Computed values

According to r2SCAN ΔSCF, boron in an interstitial position in zinc blende SiGe (an ordered alloy, charge -1, atom: B with 3 Si at 2.01 to 2.06 Å and 1 Ge at 2.06 Å, part of the defect) (remark: such values missed their lab check, which had only other elements; one k-point can split like atoms by about 0.3 eV) has a B 1s binding energy minus that of boron substituting for germanium in charge state -1 of -0.61 eV, an initial-state term of ΔE<sub>B</sub>(B 1s) (reference: B on the Ge site, defect charge -1) of -0.48 eV and a final-state component of the B 1s CLS (vs. B_Ge with q = -1) of -0.13 eV.

At the HSE06 ΔSCF on r2SCAN geometries level, a carbon-on-nitrogen substitution adjacent to a nitrogen vacancy defect in c-boron nitride (charge 0, atom: B with 1 C at 1.51 Å and 2 N at 1.52 Å, 1.5 Å from the defect) (remark: such values missed their lab check, which had only other elements) shows a B 1s XPS chemical shift relative to the defect-free host of -1.27 eV.

At the r2SCAN ΔSCF level, Ge on B's site in cubic BAs (F-43m) (charge +1, atom: B with 4 As at 2.05 to 2.08 Å, 3.4 Å from the defect) (remark: such values missed their lab check, which had only other elements) shows a B 1s XPS chemical shift relative to the defect-free host of 0.44 eV, an initial-state B 1s binding-energy shift with respect to the pristine crystal of 0.45 eV and a final-state term of the B 1s CLS (referenced to the defect-free bulk) of -0.01 eV.

According to HSE06 ΔSCF on r2SCAN geometries, a boron substitutional adjacent to hydrogen in an interstitial position in α-germanium (at the measured lattice, charge 0, atom: B with 1 H at 1.31 Å and 3 Ge at 2.12 to 2.13 Å, part of the defect) (remark: such values missed their lab check, which had only other elements; one k-point can split like atoms by about 0.3 eV) has a B 1s binding energy minus that of boron substituting for germanium in charge state -1 of 0.44 eV.

According to PBEsol ΔSCF on r2SCAN+rVV10 geometries, a B atom (in B2H5; bonded to 3 H and B, and to 3 Mo of the surface) of reacted B2H6 (split into B2H5 (on Mo) and H (on Mo)) on bare Mo(110) (coverage 0.89 per nm²) (remark: not checked against measurements; other products may be lower) has a ΔBE(B 1s) vs. B bonded to 4 H and B in B<sub>2</sub>H<sub>6</sub>(g) after adding Φ of the adsorbate-free surface of -2.91 eV.

At the PBEsol ΔSCF on r2SCAN geometries level, a boron-on-carbon substitution in 4H-carborundum (4H polytype, charge -1, on the C site with 4 Si at 1.89 Å, atom: B with 4 Si at 1.91 Å, part of the defect) (remark: such values missed their lab check, which had only other elements) shows a B 1s binding energy minus that of boron substituting for silicon in charge state -1 of -3.67 eV.

According to HSE06 ΔSCF on r2SCAN+rVV10 geometries, a B atom (in B2H5; bonded to 3 H and B, and to N of the surface; one of 2 alike) of the adsorbed product of the step N-H* + B2H6 → N-B2H5* + H2 on β-Si3N4(0001) with 6.0 NH2 and 6.0 NH per nm² (coverage 0.67 per nm²) (remark: not checked against measurements; the product may have lower forms) has a chemical shift ΔE<sub>b</sub> of the boron 1s binding energy relative to boron bonded to 4 hydrogen atoms and to boron in B<sub>2</sub>H<sub>6</sub> vapour of -3.14 eV.

At the r2SCAN ΔSCF on r2SCAN+rVV10 geometries level, a B atom (in BCl; bonded to Cl, and to 2 O of the surface) of the adsorbed product of the step O-H* + O-BCl2* → (O)2BCl* + HCl (earlier: BCl3 binds at O-H and loses Cl as HCl) on amorphous SiO<sub>2</sub> surface with OH at an areal density of 4.1 nm⁻² (coverage 0.69 per nm²) (remark: not checked against measurements; one small patch, and a learned potential made the glass; the surface is metastable, as it has a lower form; the product may have lower forms) shows a ΔE<sub>B</sub>(B 1s) relative to B bound to 3 Cl in BCl<sub>3</sub>(g) of -0.83 eV, an initial-state contribution to the B 1s core-level shift relative to B bonded to 3 Cl in gas-phase BCl<sub>3</sub> of -0.77 eV and a final-state relaxation contribution to the B 1s chemical shift from boron bonded to 3 chlorine atoms in the free BCl<sub>3</sub> molecule of -0.06 eV.

According to PBEsol ΔSCF on r2SCAN geometries, interstitial B in diamond cubic Si (Fd-3m) (charge +1, atom: B with 5 Si at 2.02 to 2.25 Å, part of the defect) (remark: such values missed their lab check, which had only other elements; one k-point can split like atoms by about 0.3 eV) has a B 1s binding energy minus that of boron substituting for silicon in charge state -1 of 1.61 eV.

At the r2SCAN ΔSCF on r2SCAN+rVV10 geometries level, a B atom (bonded to 3 Cl, and to 3 Cu of the surface) of intact adsorbed BCl3 on clean Cu(111) surface (coverage 1.14 per nm²) (remark: not checked against measurements) shows a shift in B 1s core ionisation energy (binding energy plus adsorbate-free surface work function) relative to boron attached to 3 Cl in BCl<sub>3</sub> gas of -3.69 eV, a boron 1s chemical shift (initial-state part, relative to boron bonded to 3 Cl in BCl<sub>3</sub> vapour, after adding the work function of the surface without adsorbates) of -0.20 eV and a core-hole relaxation component of the boron 1s binding energy shift relative to B bonded to 3 Cl in an isolated BCl<sub>3</sub> molecule, vacuum-aligned by adding the work function of the adsorbate-free slab of -3.49 eV.

At the r2SCAN ΔSCF on r2SCAN+rVV10 geometries level, a B atom (bonded to 3 Cl, and to O of the surface) of intact adsorbed BCl3 on amorphous InGaZnO<sub>4</sub> surface with OH at an areal density of 6.9 nm⁻² (coverage 0.86 per nm²) (remark: not checked against measurements; one small patch, and a learned potential made the glass; the surface is metastable, as it has a lower form; a bond of the surface opens) shows a ΔE<sub>B</sub>(B 1s) relative to B bound to 3 Cl in BCl<sub>3</sub>(g) of -2.48 eV, an initial-state contribution to the B 1s core-level shift relative to B bonded to 3 Cl in gas-phase BCl<sub>3</sub> of -1.16 eV and a final-state relaxation contribution to the B 1s chemical shift from boron bonded to 3 chlorine atoms in the free BCl<sub>3</sub> molecule of -1.32 eV.

At the r2SCAN ΔSCF level, a boron-on-silicon substitution adjacent to hydrogen in an interstitial position in disilicon dinitride oxide (Cmc2<sub>1</sub>, #36) (charge 0, atom: B with 3 N at 1.48 to 1.49 Å, part of the defect) (remark: such values missed their lab check, which had only other elements) shows a B 1s binding energy minus that of boron substituting for silicon in charge state -1 of 0.39 eV, an initial-state term of ΔE<sub>B</sub>(B 1s) (reference: B on the Si site, defect charge -1) of 0.54 eV and a final-state component of the B 1s CLS (vs. B_Si with q = -1) of -0.15 eV.

At the r2SCAN ΔSCF on r2SCAN+rVV10 geometries level, a B atom (in BCl2; bonded to 2 Cl, and to N of the surface) of reacted BCl3 (split into BCl2 (on N) and Cl (on Ga)) on clean (10-10)-oriented GaN surface (coverage 1.01 per nm²) (remark: not checked against measurements; other products may be lower; less sure, as electrons probably drifted into a level that the hole pulls down) shows a ΔE<sub>B</sub>(B 1s) relative to B bound to 3 Cl in BCl<sub>3</sub>(g) of -2.36 eV and a final-state relaxation contribution to the B 1s chemical shift from boron bonded to 3 chlorine atoms in the free BCl<sub>3</sub> molecule of -2.00 eV.

According to r2SCAN ΔSCF on r2SCAN+rVV10 geometries, a B atom (bonded to 3 Cl, and to O of the surface) of intact adsorbed BCl3 on hydroxylated α-Al<sub>2</sub>O<sub>3</sub>(0001) (15.3 bridging OH/nm²) (coverage 0.73 per nm²) (remark: not checked against measurements; a bond of the surface opens) has a ΔE<sub>B</sub>(B 1s) relative to B bound to 3 Cl in BCl<sub>3</sub>(g) of -2.57 eV, an initial-state contribution to the B 1s core-level shift relative to B bonded to 3 Cl in gas-phase BCl<sub>3</sub> of -1.44 eV and a final-state relaxation contribution to the B 1s chemical shift from boron bonded to 3 chlorine atoms in the free BCl<sub>3</sub> molecule of -1.13 eV.

At the PBEsol ΔSCF on r2SCAN geometries level, a boron-on-aluminum substitution adjacent to interstitial nitrogen in wurtzite aluminium nitride (P6<sub>3</sub>mc, #186) (charge -1, atom: B with 4 N at 1.47 to 1.70 Å, part of the defect) (remark: such values missed their lab check, which had only other elements) shows a B 1s binding energy minus that of boron substituting for aluminum in charge state 0 of -1.38 eV.

According to r2SCAN ΔSCF, boron in an interstitial position in carbon (Fd-3m, #227) (charge +1, atom: B with 3 C at 1.32 to 1.46 Å, part of the defect) (remark: such values missed their lab check, which had only other elements) has a B 1s binding energy minus that of boron substituting for carbon in charge state -1 of 3.79 eV, an initial-state term of ΔE<sub>B</sub>(B 1s) (reference: B on the C site, defect charge -1) of 3.89 eV and a final-state component of the B 1s CLS (vs. B_C with q = -1) of -0.10 eV.